Compound  Space group  System  Theory  Result
α-Al2O3  R-3c  Ir on Al's site, charge +2, spin 1, about C1 symmetry  PBEsol on HSE06 geometries  total aluminum spin population 0.04 electrons; total iridium spin population 1.04 electrons; total oxygen spin population 0.91 electrons
AlN  -  substitutional Be on the Al site adjacent to substitutional Ti on the Al site (BeAl–TiAl), +1 charge state, S = 1/2, symmetry close to Cs  DFT-HSE06  total aluminum spin population 0.01 electrons; total beryllium spin population 0.01 electrons; total nitrogen spin population 0.98 electrons; total titanium spin population 0.00 electrons